First-principles data

[RPA+rSE@PBEsol//r2SCAN+rVV10] AlCl3 adsorbed on α-cristobalite SiO2(101) with 4.9 single silanols per nm², coverage 0.61 per nm², intact (remark: not checked against measurements; counts from the monomer, though the vapour can be largely dimers): electronic adsorption energy ΔE_ads, exothermic negative = -1.61 eV
[RPBE] RuAl (space group Pm-3m), under a constant hydrostatic pressure of 8 GPa, in tension along [111], other stresses relaxed, stress and strain counted from the hydrostatic state (remark: past the first instability in r2SCAN): true stress at 15% tensile strain = 24.5 GPa, true stress at 17.5% tensile strain = 24.8 GPa, true stress at 20% tensile strain = 24.6 GPa, true stress at 22.5% tensile strain = 24.5 GPa, true stress at 25% tensile strain = 24.8 GPa, true stress at 27.5% tensile strain = 24.7 GPa